{"compound": "Na_Ti in a-Ru50Ti50", "system": "mean of the per-site values", "method": "r2SCAN", "remark": "not checked against measurements; a learned potential made the glass; some hops don't start from their lowest state; only 1 site gave a value; sites were chosen for an easy hop of the host's atom", "binding energy to a neighboring Ti vacancy (positive = attractive) [eV]": 0.02}